DFT results

Task: estimate the rev-vdW-DF2 result for the reaction Mo(N(CH3)2)4* → Mo(CH3NCH2)(N(CH3)2)3* + H* on Mo(111) (remark: this method puts whole depositions too far uphill).
Answer: reaction energy for separately adsorbed reactants and products -1.06 eV

Q: What does RPBE//rev-vdW-DF2 give for the reaction CH3CNC* + O* → CH2CNC* + OH* on Rh(111) (remark: not checked against measurements)?
A: The reaction energy for separately adsorbed reactants and products is 0.60 eV.

Q: What does r²SCAN + Boltzmann transport with a constant mean free path give for Pd2PbBi (Cm) (r2SCAN structure, axes c < a < b) (remark: this method missed its lab check; the mean Hall coefficient's sign depends on the scattering that is assumed; the bands' parts of the mean Hall coefficient nearly cancel, so unequal scattering could change even its sign)?
A: The ordinary R_H at 295 K (low-field limit, directional average, negative if electron-like) is 0.270 ×10⁻¹⁰ m³/C.

Q: What does LC-ωPBE-D3(BJ)/SMD//B3LYP-D4 give for the aqueous cleavage of the B-N bond of B(NH2)(OH)-NHB(NH2)2 (a cluster model of boron nitride) by HF2⁻ (3 further explicit waters, etchant at 1 mol/L, associative path) (remark: this method missed its lab check)?
A: The Gibbs free energy change at 25 °C on going from the separated reactants to transition state 4 (breaking of the B-N bond) is 39.2 kJ mol⁻¹ and the relative free energy of the product complex (PC) at 25 °C, with the sum of the isolated reactants set to zero is -30.2 kJ mol⁻¹.

Task: estimate the r²SCAN+rVV10 result for a 3-atom In cluster on bare α-Al2O3(0001) (unreacted with the surface) (remark: this method missed its lab check; the heaped form may be barely stable, or a saddle; the flat form isn't level).
Answer: energy of the heaped or upright form less the flat-lying form 0.97 eV

Q: What does r2SCAN give for an H atom (of a hydroxyl; nearest O at 1.025 and 1.49 Å; its O has Zn at 1.99 Å (which has 5 O), Ga at 2.07 Å (5 O), In at 2.24 Å (6 O)) at interstitial H (charge +1; as a hydroxyl; nearest metals Zn at 2.3 Å, In at 2.6 Å, Ga at 2.7 Å, In at 2.7 Å and In at 2.9 Å) in amorphous In-Ga-Zn-O (In:Ga:Zn = 4:1:1) (remark: such values missed their lab check, which had only other elements; a learned potential made the glass; includes a lasting rearrangement of the glass)?
A: The C_Q (e²qQ/h) of ²H is 0.138 MHz and the EFG asymmetry parameter η is 0.06.

Q: What does PBEsol give for orthorhombic Pca2_1 Hf0.5Zr0.5O2 with Al and Y on 6.25% and 6.25% of the cation sites and compensating V_O on 3.12% of the O sites (σ = 0, single SQS configuration, Hf14Zr14Al2Y2O62) (remark: not checked against measurements)?
A: The a is 5.225 angstrom, the b-axis lattice parameter is 5.043 angstrom and the c-axis length is 5.056 angstrom.

Task: estimate the scalar-relativistic LDA result for a free pair of neutral gallium and molybdenum atoms (head-on approach along the lowest potential curve found, at the stated c.m. energy) (remark: not checked against measurements).
Answer: minimum approach distance at an energy of 1 eV 1.871 angstrom, minimum approach distance at an energy of 3 eV 1.758 angstrom, minimum approach distance at an energy of 10 eV 1.566 angstrom, minimum approach distance at an energy of 30 eV 1.344 angstrom, minimum approach distance at an energy of 100 eV 1.074 angstrom and minimum approach distance at an energy of 300 eV 0.833 angstrom

Task: estimate the scalar-relativistic CCSD(T) result for a free pair of neutral antimony and gold atoms (lowest electronic state found, classical scattering, repulsive part of the potential, vs. center-of-mass energy) (remark: not checked against measurements).
Answer: elastic momentum-transfer cross section Q_m at 100 eV 5.79 Å² and elastic momentum-transfer cross section Q_m at 300 eV 3.86 Å²

Q: What does LDA give for rutile-phase TiO2 with 1 substitutional C on the Ti sublattice per 8-formula-unit supercell (stress-free, space group Cm, the ideal rutile cell's axes a ≤ b, single domain at 0 K and fixed strain) (remark: the same calculation in r2SCAN+rVV10 missed its lab check; the cell is polar, so this may be a frozen ferroelectric's response; undoped rutile TiO2 comes out much too soft)?
A: The effective dielectric constant along the c axis over a ±1 MV/cm field range is 86.3, the polarization change ΔP along c under an applied field of 1 MV/cm is 7.56 μC/cm² and the stored energy density at 1 MV/cm along the c axis is 3.74 J/cm³.

Task: estimate the r²SCAN+rVV10//rev-vdW-DF2 result for MoCl5 (molybdenum pentachloride) (P-1) (remark: has imaginary modes; open d shells are described poorly without a U; only collinear orders in a small cell were searched).
Answer: net magnetic moment per f.u. 1 μ_B and highest magnetic moment on any atom 0.86 μ_B

Task: estimate the B2GP-PLYP-D3(BJ)//ωB97X-D3(BJ) result for gaseous AcOEt (name: ethyl acetate) (remark: not checked against measurements; the ion is at best metastable).
Answer: adiabatic electron affinity (AEA) with the anion as a loose complex of fragments -0.28 eV